Simulation summary

At the LAK on r²SCAN geometries level, an O atom (bonded to 2 Ga and 1 Zn at 1.83 to 1.89 Å) in InGaZnO$_4$ in a low-density amorphous state at 5.24 g/cm³ (non-defective cell, melt-quench realization 6) (remark: such values missed their lab check; a learned potential made the glass) shows a ¹⁷O C_Q of 5.23 MHz.

At the r2SCAN level, an O atom (neighbours Zn at 1.93 Å (which has 4 O), Ga at 2.03 Å (5 O), In at 2.16 Å (6 O); 3.89 Å from the defect) at an O vacancy holding one H (charge -1; as H on metal; the missing O was bonded to 1 In, 1 Ga and 1 Zn; nearest metals Zn at 1.8 Å, In at 2.3 Å, Ga at 2.8 Å, Zn at 3.2 Å and Ga at 3.5 Å) in amorphous phase of In-Ga-Zn-O with 1:3:2 cation stoichiometry (remark: such values missed their lab check; a learned potential made the glass; metals trap two of the electrons, and in HSE06 such forms are almost never as stable as charge +1; includes a lasting rearrangement of the glass; the sign means little, as η is near 1) shows a ¹⁷O C_Q of 4.24 MHz and an asymmetry parameter η of the electric field gradient tensor of 0.93.

At the r2SCAN level, an O atom (bonded to 3 In and 1 Zn; 3.23 Å from the defect) at an O vacancy holding one H (charge +1; as H on metal; the missing O was bonded to 1 In and 2 Ga; nearest metals In at 1.9 Å, Ga at 2.4 Å, Ga at 2.7 Å, Zn at 3.2 Å and Zn at 3.3 Å) in amorphous In-Ga-Zn oxide (In:Ga:Zn = 2:1:1) (remark: such values missed their lab check; a learned potential made the glass) shows a ¹⁷O C_Q of 1.42 MHz and an asymmetry parameter η of the electric field gradient tensor of 0.80.